Calculated properties

Compound; Symmetry; Method; Result
Fe17Th2; R-3m; r2SCAN meta-GGA; DOS at EF 0.63 per eV per atom
Ag6BaSb2; P4/mmm; r2SCAN meta-GGA; "shear elastic modulus 16.6 GPa; elastic modulus (E) 45.3 GPa; Poisson's ratio 0.36; mass per unit volume 8.06 g/cc; bulk modulus 54.6 GPa; universal elastic anisotropy (AU) 2.7"
Sn6Ir4Zr; I-42m; r2SCAN meta-GGA; bulk modulus K 142 GPa
KN2SO2F5; P21/m; r2SCAN+rVV10; "electron m* at 2° relative to the a axis 2.6 m₀; electron effective mass along b 3.9 m₀; electron effective mass at 2° from the normal to the ab plane 12 m₀"
NpRb2Cl8; P-1; r2SCAN+rVV10; "energy above the convex hull 29 meV/atom; cohesive energy Ec 3.47 eV atom⁻¹; mass per unit volume 3.35 g/cc; energy of formation including the spin-orbit interaction -1.918 eV atom⁻¹"
Mg2Ag3Zn; Cmmm; r2SCAN meta-GGA; "reflectance at a wavelength of 450 nm 75 %; reflectance at a wavelength of 550 nm 62 %; reflectance at a wavelength of 633 nm 66 %; reflectance at a wavelength of 650 nm 69 %"
AlSO5H; C2/c; HSE06 hybrid DFT; computed Eg 8.1 eV
Y3Mg11; Immm; r2SCAN meta-GGA; formation energy per atom 0.0 eV atom⁻¹